DFT results

formula & symmetry & system & method & remark & result \\
\hline
Ba & Im-3m & - & DFT-LDA & - & average DOS within approximately ±0.4 eV of the Fermi level 1.352 states/eV per atom \\
TaMoS₂Se₂ & P3m1 & point defect As(S) (next to 3 Ta), 1-in-8 replacement & optB88-vdW & - & average DOS within approximately ±0.4 eV of the Fermi level 0.383 states/eV per atom \\
IrPtCu₂Al₈ & C222 & point defect Si(Al) (next to 11 Al, 2 Cu and 2 Ir), 1-in-24 replacement & DFT (PBEsol) & - & average DOS within approximately ±0.4 eV of the Fermi level 0.390 states/eV per atom \\
SrGa₂Al₂ & Imm2 & - & DFT (PBEsol) & - & average DOS within approximately ±0.4 eV of the Fermi level 0.263 states/eV per atom \\
Ta3NbV2N6 & P3 & - & AM05 & - & average DOS within approximately ±0.4 eV of the Fermi level 0.196 states/eV per atom \\
CSi5 & P3m1 & As substituting for Si (site 2 of 5), 1 in 20 & r2SCAN meta-GGA & - & average DOS within approximately ±0.4 eV of the Fermi level 0.136 states/eV per atom \\
Al3N2P & P3m1 & C substituting for N (site 4 of 4), 8.33% C & r2SCAN meta-GGA & - & average DOS within approximately ±0.4 eV of the Fermi level 0.059 states/eV per atom \\
FeCuIr₄Se₈ & F-43m & point defect V(Se)[0] (next to 1 Cu and 3 Ir), 28 atoms/cell & DFT (PBE) & not the ground state & average DOS within approximately ±0.4 eV of the Fermi level 0.509 states/eV per atom; electron spin polarization in an energy window around E_F -19.37 %; total magnetic moment per cell 6.798 μB; maximum local spin moment 2.921 μB \\
NbZrO₄ & P-4m2 & point defect Zrᵢ[0], 24 atoms/cell & DFT (PBE) & doubtful & average DOS within approximately ±0.4 eV of the Fermi level 0.421 states/eV per atom \\
TaC & F-43m & - & DFT (PBE) & - & average DOS within approximately ±0.4 eV of the Fermi level 0.373 states/eV per atom \\
ZrTiSe₂Te₂ & Pm & point defect As(Se) (next to 2 Ti and 1 Zr), 1-in-8 replacement & PBE+D3(BJ) & - & average DOS within approximately ±0.4 eV of the Fermi level 0.351 states/eV per atom \\
WMoCo6 & P-6m2 & Ni substituting for Co (site 1 of 2), 16.7% Ni & DFT (PBE) & - & average DOS within approximately ±0.4 eV of the Fermi level 0.944 states/eV per atom; electron spin polarization in an energy window around E_F -5.18 %; total magnetic moment per cell 0.947 μB; maximum local spin moment 0.287 μB \\